Computed values

- V2MoMn in F-43m, no. 216: MACE-MPA-0 (machine-learned potential) min. optical phonon freq. at Γ (imag. as negative) 218.7 1/cm